formula  symmetry  theory  result
V$_{2}$Rh$_{3}$Pt$_{3}$  P$\bar{6}$m2  r2SCAN  Rh magnetic moment -0.23 μB; Pt magnetic moment -0.09 μB
Ag$_{3}$Zn$_{4}$F$_{12}$  Im$\bar{3}$  r2SCAN  Ag magnetic moment 0.23 μB